HSE06 predicts that Au2AgIn2Sn (#115) (-1.5% isotropic strain within the (001) plane) has a lowest q = 0 optical phonon frequency ν_opt (minus sign if imaginary) of 40.82 cm^-1.